| Crystal | System | Theory | ⁶⁷Zn quadrupolar coupling constant C_Q [MHz] | Atomic spin population (Voronoi partitioning) [electrons] |
|---|---|---|---|---|
| B4 zinc monoxide | N–Na complex (NO–NaZn), charge +2, spin 1, about C1 symmetry, nucleus: Zn with 3 O at 1.92 to 1.94 Å and 1 N at 2.10 Å, 2.1 Å from the atom with the most spin | r2SCAN on HSE06 geometries | 34.4 | 0.058 |